DFT results

We ran LDA on a sheet of TaSnSSe3 (Pm, monoclinic) (4L) and found that its density of states within about 0.2 eV of the Fermi level is 0.403 states/eV per atom.

We ran GGA-PBEsol on BaPtZnIn (R3m, rhombohedral) and found that its density of states within about 0.2 eV of the Fermi level is 0.508 states/eV per atom, its mean Fermi velocity is 4.652 10⁵ m/s, its shear modulus (Hill average) is 18.10 GPa, its Young's modulus (Hill average) is 49.02 GPa, its elastic constant C11 is 102.8 GPa and its elastic constant C12 is 56.84 GPa.